NbH adsorbed on Si-terminated NbSi2(10-12) | rev-vdW-DF2 (remark: this method missed its lab check; the surface itself rearranges) | formation energy with respect to solid Nb and gas-phase H2: -0.07 eV
Rh(cyclo[CCHCHCHCH])(C2H4)2 adsorbed on Al/Rh-terminated RhAl(110) | RPBE//rev-vdW-DF2 (remark: the same calculation in rev-vdW-DF2 missed its lab check) | E_form (ref. Rh(s), CH4(g), H2(g)): 12.07 eV
an interstitial N2 molecule in amorphous In2O3, at a site beside a void where it rests at charge 0 as an N2 molecule, with N bonded to no metal, and N bonded to no metal, Fermi level at the conduction band minimum, against N2 gas | DD-PBE0 (remark: a learned potential made the glass; not checked against measurements; without dispersion; one site in one model) | defect formation energy E^f[X^q] for q = 0: 1.52 eV
Mo((CH3)3CN)2N adsorbed on Mo/N-terminated β-Mo2N(001) | rev-vdW-DF2 (remark: this method missed its lab check; the program warned about an electronic state) | formation energy (reference phases: Mo(s), CH4(g), NH3(g), H2(g)): 3.47 eV
Ru(tmm) adsorbed on Ru/Si-terminated CsCl-type RuSi(110), tmm: trimethylenemethane | RPBE//rev-vdW-DF2 (remark: the same calculation in rev-vdW-DF2 missed its lab check) | E_form (ref. Ru(s), CH4(g), H2(g)): 5.71 eV
surface species SiOCH(CH2N(CH3)2)(CH3) on Si-terminated NiSi2(111) | rev-vdW-DF2 (remark: this method missed its lab check) | formation energy relative to CH4(g), NH3(g), H2O(g), SiH4(g) and H2(g): 3.09 eV
amorphous indium gallium oxide (In:Ga = 1:1 in atomic ratio) with interstitial hydrogen, mean over 5 sites with 3 In around the hydroxyl's O, Fermi level at the conduction band minimum, against ½H2 | hybrid DFT (HSE06) (remark: a learned potential made the glass; not checked against measurements) | defect formation energy E^f[X^q] for q = +1: -0.60 eV
amorphous Ga-Zn-O (Ga:Zn = 1:2) containing one interstitial O2 molecule, at a site beside a void where it rests at charge 0 as a triplet O2 molecule, with O bonded to no metal, and O bonded to no metal, Fermi level at the conduction band minimum, against O2 gas | DD-PBE0 (remark: a learned potential made the glass; not checked against measurements, and a related check on crystals missed; without dispersion; one site in one model; includes a lasting rearrangement of the glass) | defect formation energy E^f[X^q] for q = -1: 0.11 eV